Computed values

Formula, Space group, Case, Theory, Remark, Result
amorphous BN with sp² bonding, -, one NH3 molecule, r²SCAN on r²SCAN+rVV10 geometries, "not checked against measurements; the glass is a bond-switching model; for the intact gas, which may also react with the glass; in some cells counted from a lower form of the glass", "ΔE_sol (free gas → lowest-energy site, negative if exothermic, median over 5 cells) -1.25 eV"
non-crystalline In-Ga oxide of metal composition In:Ga = 1:2, -, "108 O atoms, melt-quench model no. 2, without defects", LAK on r²SCAN geometries, such values missed their lab check; a learned potential made the glass, average absolute nuclear quadrupole coupling constant C_Q of ¹⁷O across all sites 4.21 MHz; mean absolute ¹⁷O C_Q of the 82 OM3 sites (M = metal) 4.78 MHz; mean absolute ¹⁷O C_Q of the 24 OM4 sites (M = metal) 2.21 MHz
dissociative electron attachment to gas-phase HCOCl yielding CHCl⁻ + O, -, -, r²SCAN-D4//ωB97X-D3(BJ), not checked against measurements, 0 K thermochemical limit for the reaction 6.49 eV
SiHOC(CH3)(CHC(CH3)(O))_ad → acac_ad + SiH_ad on NiSi2(111) (Si termination), -, acac: acetylacetonate, RPBE//rev-vdW-DF2, -, activation energy from the adsorbed reactant 1.19 eV
"polar orthorhombic (Pca21) HfO2 with 12.5% Si on the cation sites, the dopants filling adjacent cation planes in turn, normal to the a axis", -, "Hf28Si4O64 simulation cell under stress-free conditions, homogeneous 180° switching with the roles of the ferroelectric and spacer layers reversed", HSE06 on r²SCAN+rVV10 geometries, -, computed bandgap energy (at the transition state) 5.89 eV
gas-phase dissociative ionization e⁻ + Cu(CNMe) → Cu⁺ + CNMe + 2 e⁻, -, CNMe: methyl isocyanide, CCSD(T)//ωB97X-D3(BJ), not checked against measurements, 0 K thermochemical limit for the reaction 8.58 eV
the reaction Ti(NH)F4* → Ti(HF)NF3* on N/Ti-terminated TiN(100), -, -, optB88-vdW//rev-vdW-DF2, this method puts whole depositions too far uphill, ΔE_r (each adsorbed species calculated separately) 1.65 eV
non-crystalline In-Zn oxide of metal composition In:Zn = 1:1, -, "O atom (bonded to 3 In and 1 Zn; 3.57 Å from the defect) at interstitial H (charge -1; as a hydroxyl; nearest metals In at 2.7 Å, In at 2.7 Å, In at 2.9 Å, In at 3.1 Å and Zn at 3.1 Å)", DFT (r2SCAN), "not checked against measurements; a learned potential made the glass; it may ionize in a larger cell; metals trap two of the electrons, and in HSE06 such forms are almost never as stable as charge +1; includes a lasting rearrangement of the glass; without the cell's charged background, about 0.2 eV higher per unit of positive charge; with the core hole its sign may differ", "initial-state O 1s binding energy relative to the average for oxygen in the defect-free film -0.30 eV; O 1s BE shift (initial state only, same atom, defective minus pristine) -0.16 eV"
bare (001) face of TiSi2 in the C54 structure versus a-SiO2 with an areal OH density of 4.1 nm⁻², -, "initial uptake of HfCl4 after the inhibitor butylphosphonic acid (100 Pa; a full layer wherever it stays), under 10 Pa of precursor", transition-state theory on rev-vdW-DF2//r²SCAN+rVV10 (no better than guessing on published processes), "this method missed its lab check on sticking probabilities; first steps on ideal surfaces, not a film's selectivity; one patch of a glass that a learned potential made; the slab has a lower form; this approach missed its lab check on selectivity; uptake on SiO2 may be too high; uptake on TiSi2(001) may be too low", "decades of uptake selectivity, TiSi2(001) over SiO2, at 150 °C -0.2; decades of uptake selectivity, TiSi2(001) over SiO2, at 250 °C -0.8"
amorphous AlN, -, "reaction Al-N + H2 → Al-H + H-N of one molecule with one Al-N bond, at one 1.97 Å bond picked as typical, with the attacked Al bonded to 4 N, and the leaving N to 4 Al at angles of 89°, 107° and 112° to the bond", PBE0-D3(BJ) on r²SCAN+rVV10 geometries, "barely checked against measurements; a learned potential made the glass; other bonds change too; probably about 0.2 eV too low, to judge by coupled cluster on molecules; the search is unsure in glasses with a metal; leaves out any barrier to the bond's final parting", reaction barrier measured from the free molecule and the empty glass 2.27 eV; activation energy relative to the molecule's lowest-energy state next to the bond 1.20 eV
"germanium (100)-(2×1) surface, dimer dangling bonds each saturated by one H", -, "reaction Ge-H* + Hf(NMe2)4 → Ge-Hf(NMe2)3* + HNMe2 (ligand exchange on a hydrogen-ended surface), 1.28 nm² surface cell", HSE06-D3(BJ)//r²SCAN+rVV10, not checked against measurements, "activation energy with respect to the adsorbed reactant 0.31 eV; E_TS relative to separated reactants -0.52 eV; reverse barrier height with respect to the products in their adsorbed state 0.57 eV; overall activation energy, largest rise from any state to a later one, with desorption included 0.33 eV"
HfZrO4, Cmmm, "sulfur on the oxygen site, site 4j, neighbors 2 × Hf + 1 × Zr, mean distance 2.10 Å", DD-RSH-CAM, -, ε(4+/0) − E_v 2.78 eV; E_c − ε(4+/0) 3.67 eV
lone titanium atom on a free-standing one-layer 1H-WSe2 membrane with one missing Se atom in the top face, -, -, HSE06+rVV10 on r²SCAN+rVV10 geometries, "not checked against measurements; from below, a trap on the path costs more to leave", "energy barrier for penetration through the sheet from above, measured from the landing site 3.78 eV; penetration barrier from below, relative to the landing site 0.89 eV"
Sn-substitutional Pb in freestanding ML 1T-SnS2, -, -, hybrid DFT (HSE06), such values missed their lab check, ε(0/-) − E_v 2.10 eV; E_c − ε(0/-) 0.43 eV; ε(0/-1) − E_vac -5.34 eV; ε(-/2-) − E_v 2.67 eV; E_c − ε(-/2-) -0.15 eV; ε(-1/-2) − E_vac -4.77 eV
alpha-Al2O3, R-3c, "silicon on the aluminum site next to a vacant aluminum site, charge 0, spin 1, about C1 symmetry, nucleus: O with 3 Al at 1.77 to 1.85 Å, 3.11 Å from the atom with the most spin", DD-PBE0 on HSE06 geometries, "the sign means little, as η is near 1", ¹⁷O nuclear quadrupole coupling e²Qq/h -1.98 MHz
MoSi2, I4/mmm, "free-standing 0.68 nm thick (110) film, 3 atomic layers, 300 K, current along [1-1-1], by projection on atomic spheres", DFT (r2SCAN), -, "layer-resolved ballistic conductance fraction (layer 1 from the top, mixed Mo–Si plane) 45.6 %; layer-resolved ballistic conductance fraction (layer 2 from the top, mixed Mo–Si plane) 8.9 %; layer-resolved ballistic conductance fraction (layer 3 from the top, mixed Mo–Si plane) 45.5 %"
"the aqueous cleavage of the Sn-O bond of Sn(OH)3-OGa(OH)2(H2O) (a cluster model of an oxide of In, Ga, Zn or Sn, such as IGZO or ITO) by H3PO4", -, "3 further explicit waters, etchant at 1 mol/L, an alternative to the lowest path found, a path on which the metal first binds the new group", PBE0-D3(BJ)/SMD//B3LYP-D4, "this method missed its lab check; the metal has fewer neighbors than in many solids, so may react far more easily than its film; the metal may hold too few waters; ωB97M-V's barriers on metals are below measured ones; forms with a further bridge, which can be much lower, were left out", "effective activation Gibbs energy at 25 °C (maximum rise above the lowest preceding minimum, reactants included) 47.4 kJ mol⁻¹"
bixbyite In2O3, Ia-3, "Mn on In's site, charge +1, spin 3/2, on the In site with 6 O at a mean 2.18 Å, about S6 symmetry, nucleus: O with 4 In at 2.12 to 2.24 Å, 4.06 Å from the atom with the most spin, mean of 6 alike", r²SCAN on HSE06 geometries, in a test radical the isotropic part was over 25% off the all-electron value, a_iso(¹⁷O) -1.27 MHz; ¹⁷O dipolar hyperfine coupling T (A∥ = a_iso + 2T) -0.31 MHz
a-InGaZnO (In:Ga:Zn = 1:3:6), -, "O atom (bonded to 1 In, 2 Ga and 1 Zn at 1.84 to 2.11 Å), melt-quench model no. 3, without defects", HSE06 on r²SCAN geometries, such values missed their lab check; a learned potential made the glass, oxygen-17 quadrupolar coupling C_Q 3.28 MHz
"hydroxylated monoclinic ZrO2(-111), with 4.5 bridging OH per nm²", -, "acetylacetone (enol) adsorbed, 1.33 nm² cell, gas at 10 Pa", transition-state theory on optB88-vdW//r²SCAN+rVV10, not checked against measurements, "log10 θ_mol,eq (fractional, non-reactive) at 250 °C -3.3"
dissociation of gaseous Co(NO) into Co and NO, -, -, B2GP-PLYP-D3(BJ)//ωB97X-D3(BJ), not checked against measurements; the double hybrid and the other functionals disagree; a ground state's spin is unsure; lacks the spin-orbit correction, bond dissociation energy D_0 0.49 eV
AlBrI adsorbed on Al/Sc-terminated Al3Sc(111), -, -, rev-vdW-DF2, this method missed its lab check, "E_f (vs. Al(s), HBr(g), HI(g), H2(g)) -3.37 eV"
O diffusing along the (11-22)[1-100] STGB of hcp Ru, -, -, DFT (r2SCAN), this method missed its lab check, migration activation energy E_m of the O interstitial along [1-100] 1.15 eV; migration activation energy E_m of the O interstitial along [11-2-3] 0.82 eV
C, Fd-3m, Cl on C's site, DFT (r2SCAN), the spin is unsure, "N_unpaired (q = +2) 1; N_unpaired (q = +1) 0.0; N_unpaired (q = 0) 1; N_unpaired (q = -1) 2; N_unpaired (q = -2) 1; m_loc(Cl), q = +2, PAW-sphere projection 0.11 Bohr magnetons"
the reaction Ir(C2H4)2Cp(g) + 5/2 H2(g) → Ir(s) + 9/2 C2H4(g), -, -, ωB97M(2) with measured sublimation enthalpies, the same calculation in ωB97M-V missed its lab check, enthalpy change of the reaction at 298 K 0.86 eV
gas-phase reaction Zr(N(CH3)2)3Cp → ZrH(N(CH3)2)2Cp + CH3NCH2, -, -, RPBE//PBE0-D3(BJ), not checked against measurements, molar reaction enthalpy at 298 K 130.4 kJ mol⁻¹
non-crystalline Ga-Zn oxide of metal composition Ga:Zn = 1:1, -, O atom (of those within 4 Å) whose 1s level changes most at an O vacancy (charge +2), LAK ΔSCF on r²SCAN geometries, "not checked against measurements; a learned potential made the glass; without the cell's charged background, about 0.2 eV higher per unit of positive charge; some sites include a lasting rearrangement of the glass", "site-averaged O 1s CLS (8 sites, site BE minus mean O BE in the defect-free film) 0.61 eV; O 1s core-level binding energy shift relative to the O average in the defect-free film (minimum over 8 sites) -1.04 eV; O 1s binding energy minus its mean over O atoms in the defect-free film, highest of 8 sites 1.36 eV"
the gas-phase reaction TeHF → TeH + F, -, -, CCSD(T)//PBE0-D3(BJ), spin-orbit coupling is treated only roughly, enthalpy of bond dissociation at 298 K 325.9 kJ mol⁻¹
bare Cu(111), -, "reaction Ru(dmbd)(CO)3 → Ru(dmbd)(CO)2* + CO* (Ru(dmbd)(CO)3 = tricarbonyl(2,3-dimethylbutadiene)ruthenium) at a full inhibitor layer of acetic acid (bound by AcOH → C2H3O2* + ½ H2; 6.7 per nm²), 1.48 nm² cell, gas at 10 Pa", transition-state theory on rev-vdW-DF2//r²SCAN+rVV10, "not checked against measurements; a higher saddle may lie on the way; a product has no bond to the surface, and might desorb; a surface atom is drawn up, over an unknown barrier; from a constrained structure, not a true saddle; the product can fall back, so it assumes a further step that takes 1 s; with estimated vibrations", "log10(r_net / s⁻¹) per site at 150 °C, competing reactions neglected -37.8; log10(r_net / s⁻¹) per site at 250 °C, competing reactions neglected -33.7; log10(r_net / s⁻¹) per site at 350 °C, competing reactions neglected -30.9"
clean Pt(111), -, "MoCl5 adsorbed on a full inhibitor layer of (dimethylamino)trimethylsilane (bound by SiMe3(NMe2) → SiC5H14N* + ½ H2; 1.8 per nm²), 1.67 nm² supercell", rev-vdW-DF2//r²SCAN+rVV10, "not checked against measurements; its electronic state is in doubt; the inhibitors move aside, over an unknown barrier", "molecular adsorption energy, E(surface + molecule) − E(surface) − E(molecule) -1.47 eV"
"(10-10) surface of fluorinated wurtzite-type ZnO, 11.9 F atoms/nm²", -, "ligand transfer F* + Ga(CH3)3 → CH3* + GaF(CH3)2, which hands CH3 to a top Zn atom (originally bonded to 4 F and 1 O), 1.34 nm² surface cell", ωB97M-V//r²SCAN+rVV10, "not checked against measurements; the surface is metastable, as it has a lower form", "reaction energy from the separated reactants to the separated products, in the surface's lowest form found 0.13 eV"
"InGaZnO4 (amorphous, quench rate = 270 K/ps)", -, "O atom (bonded to 2 Ga and 1 Zn at 1.84 to 1.96 Å), melt-quench model no. 2, without defects", LAK on r²SCAN geometries, such values missed their lab check; a learned potential made the glass, oxygen-17 quadrupolar coupling C_Q 4.33 MHz